Q: What does DFT-r2SCAN give for the neutral O self-interstitial in Ag3MnP2O8 (P-1, #2) (42-atom cell)?
A: The largest single-site spin moment (m_max) is 3.484 μ_B.

Q: What does DFT-r2SCAN give for huntite-type DyAl3B4O12?
A: The largest single-site spin moment (m_max) is 4.907 μ_B.